First-principles data

Task: estimate the PBE result for GdAlO3 perovskite in Pnma.
Answer: shear modulus of elasticity 107.8 GPa and tensile modulus 270 GPa
In the lab, it shows a shear modulus of 120 GPa (perovskite, isotropic aggregate).

Task: estimate the r2SCAN result for intermetallic VPt2Zn in No. 139.
Answer: shear modulus of elasticity 84 GPa and tensile modulus 221 GPa

Q: What does r2SCAN+rVV10 give for the thallium copper bromide TlCu4Br5 in No. 115?
A: The shear modulus of elasticity is 10 GPa and the tensile modulus is 29 GPa.

Q: What does r2SCAN+U give for AlU3O6(OH)6 in R-3?
A: The shear modulus of elasticity is 46.5 GPa and the tensile modulus is 109 GPa.

Task: estimate the r2SCAN result for intermetallic CeGd2Au2 in No. 55.
Answer: shear modulus of elasticity 18 GPa and tensile modulus 49 GPa

Q: What does r2SCAN+U give for BeFe2(TeO3)4 in No. 122?
A: The shear modulus of elasticity is 26.5 GPa and the tensile modulus is 63 GPa.

Q: What does PBE give for the titanium tungsten boride TiW2B6 in No. 194?
A: The shear modulus of elasticity is 182.1 GPa and the tensile modulus is 454 GPa.

Task: estimate the r2SCAN result for CaOsSb in Pnma.
Answer: shear modulus of elasticity 43 GPa and tensile modulus 115 GPa

Task: estimate the r2SCAN result for the gadolinium iron boride GdFeB2 in No. 62.
Answer: shear modulus of elasticity 113 GPa and tensile modulus 269 GPa

Task: estimate the PBE result for A15 Mo3Be.
Answer: shear modulus of elasticity 108.7 GPa and tensile modulus 281 GPa

Task: estimate the r2SCAN result for intermetallic MgNiIn2 in No. 63.
Answer: shear modulus of elasticity 29 GPa and tensile modulus 78 GPa

Task: estimate the r2SCAN result for the barium europium tin oxide BaEuSn2O6 in No. 65.
Answer: shear modulus of elasticity 90.7 GPa and tensile modulus 228 GPa